Calculated properties

formula; space group; case; theory; result
BaMgAsH; P4/nmm; temperature: 300; hybrid DFT (HSE06); "largest eigenvalue of the κ_l tensor at room temperature (HSE06 + BTE) 6.80 W/mK; isotropic average of κ_l at room temperature in the absence of isotopic disorder (HSE06 Boltzmann transport calculation) 5.55 W/mK; relative weight of the four-phonon channel in the scattering of phonons that carry heat, from HSE06-based Boltzmann transport at room temperature 6.5 %; phonon mean free path at 50% cumulative lattice thermal conductivity at room temperature (BTE, HSE06) 18.2 nm; HSE06 lattice thermal conductivity in the a direction at room temperature from the phonon BTE 6.80 W/mK; BTE-calculated LTC along the b axis at room temperature using HSE06 6.80 W/mK"
CoTmCsS3; Cmcm; -; r²SCAN+rVV10; "density 4.93 g/cm^3; energy above the lowest-energy combination of other phases -13 meV/atom"